(101)-oriented alpha-cristobalite SiO2 with 4.9 Q3 Si-OH surface sites per nm², band of the symmetric W-F stretch of F bonded to W (one mode per cell) at the reacting site after the step O-SiMe3* + WF6 → O-WF5* + SiMe3F (earlier: SiMe3(NMe2) binds at O-H and loses NMe2 as HNMe2), 1.6 nm² per periodic cell / DFT (PBEsol) (remark: not checked against measurements; the product may have lower forms; less sure, as it couples to atoms that were held) / IIR per cell (E ⊥ surface): 53 km/mol